DFT results

* InGa2BAs2P2 (space group Cm): DFT-LDA (remark: doubtful: it includes the strain energy of another functional's geometry) ΔE_mix vs. Cm InGa2BAs4 and Cm InGa2BP4 -2.096 meV atom⁻¹